crystal	space group	case	method	result
ZnCu(201) slab	No. 198	-	r2SCAN meta-GGA	surface energy per unit area 1.28 J m-2
Al₂Ga₄Au₃(010) slab	No. 71	-	r2SCAN meta-GGA	surface energy per unit area 0.91 J m-2
Zn₂Sb₂S₅	No. 7	-	r²SCAN+rVV10	formation energy -0.56 eV per atom
Nb₃FeCo₂Te₆	No. 157	-	r²SCAN+rVV10	shear modulus μ 22 GPa; Young modulus 58 GPa
CdCu₃SbS₅	No. 21	-	r²SCAN+rVV10	formation energy -0.38 eV per atom
ScNi₂BiO₆	No. 146	-	r²SCAN+U	magnetic moment per atom 0.00 Bohr magnetons per atom
C₁₅H₇N₅Se	No. 4	-	HSE06 hybrid DFT	theoretical energy gap 1.06 eV
CaC₂	No. 139	compare: mixture	LDA against the same mixture relaxed again	energy above the competing phase assemblage in the local-density approximation 250 meV per atom
Zn3CoTaN4	Cmm2	-	r2SCAN meta-GGA	formation energy -0.23 eV per atom
Mn₃BeO₄	No. 215	-	r²SCAN+U	maximum local magnetic moment 3.98 μB; volume magnetization μ0M 0.00 T; energetic preference for ferromagnetism over the lowest-lying alternative ordering -199.4 meV per magnetic atom
RhVS3	P21/c	-	r²SCAN+rVV10	formation energy -0.90 eV per atom
BiCaNaO₄	No. 62	-	HSE06 hybrid DFT	magnetic moment per atom 0.00 Bohr magnetons per atom